First-principles data

We ran r2SCAN on Ca2NdAg2 intermetallic [P4/mbm] and found that its ΔHf is -0.23 eV atom⁻¹.

We ran r2SCAN on Li5TiN3 [Pmm2] (no spin) and found that its ΔHf is -0.89 eV atom⁻¹.

We ran r2SCAN on SiOS3 [P31] and found that its ΔHf is -1.03 eV atom⁻¹.

We ran r²SCAN+rVV10 on the rubidium barium oxide Rb2BaO2 [P-3m1] and found that its ΔHf is -1.76 eV atom⁻¹.